DFT results

r2SCAN+D3(BJ)-ATM run on NbTi2Mo2S10 (Cm), two-dimensional structure, number of layers: 2 finished: N(E) within ~0.2 eV of EF = 0.493 states/eV per atom